First-principles data

Q: What does HSE06 on r2SCAN geometries give for an O atom (bonded to 4 In at 2.10 to 2.46 Å) in amorphous oxide of In and Zn in the atomic ratio 5:1 (defect-free, quenched sample 6) (remark: such values missed their lab check; a learned potential made the glass)?
A: The quadrupole coupling C_Q of ¹⁷O is 4.22 MHz.

Q: What does r²SCAN give for asymmetric high-angle Σ27 GB in fcc Ir (35.4°) with (1 -4 1) and (-11 -4 5) terminating planes and interstitial O (site ranked 3 of 123 from the most stable by a learned potential, 1.06 solute atoms per nm²) (remark: the solute changed the boundary's structure)?
A: The shortest O-Ir distance is 2.01 Å, the Bader charge of the O solute is -0.92 e and the Voronoi volume of the O solute is 13.4 Å³.